According to hybrid DFT (HSE06), CaCs2MgSb2 (P-4m2) has an average electron effective mass of 0.20 m_0.
According to DFT (PBEsol), Ag2AlGaS4 (P3m1) (1:1 superlattice) has an average electron effective mass of 0.32 m_0.
At the rMS-RPBEl level, BeCu2S4Si (Amm2) shows an average electron effective mass of 0.33 m_0.
According to DFT (r2SCAN), AlScTe3 (Pmm2) (2:2 superlattice) has an average electron effective mass of 2.62 m_0.